{"formula": "VBaSe₃", "sg": "P6₃/mmc", "case": "FM spin arrangement", "xc": "DFT-PBEsol", "magnetization M [Bohr magnetons per atom]": 0.17}
{"formula": "CuCo", "sg": "P6̄m2", "xc": "DFT-PBEsol", "magnetization M [Bohr magnetons per atom]": 0.78}
{"formula": "Cr₂SbTe", "sg": "P6̄m2", "xc": "DFT-HSE06", "magnetization M [Bohr magnetons per atom]": 1.74}
{"formula": "Co₅NbO₈", "sg": "R3̄m", "xc": "DFT-r2SCAN", "magnetization M [Bohr magnetons per atom]": 0.15}